When an In atom (with a share of the trapped electrons; neighbours O at 2.09, 2.22, 2.27, 2.39 and 2.43 Å; nearest metal In at 2.84 Å; 3.17 Å from the defect) at interstitial H (charge -1; as a hydroxyl; nearest metals Ga at 2.3 Å, Ga at 2.3 Å, Zn at 2.4 Å, Zn at 2.5 Å and In at 3.2 Å) in amorphous InGaZnO₄ cooled from the melt at 270 K/ps is calculated with r²SCAN (remark: a learned potential made the glass; metals trap two of the electrons, and in HSE06 such forms are almost never as stable as charge +1; includes a lasting rearrangement of the glass), the gain of s electrons in the atom's sphere (relative to the same atom without the defect) is 0.08.